MnS₆F₂ [C2/m], two-dimensional structure, number of layers: 2 by HSE06+D3 (remark: not the ground state) → computed VBM–CBM gap 2.73 eV
Sc₃Zr, (0001)-oriented film, approximately 8 Å thick by HSE06 → vacuum work function 3.93 eV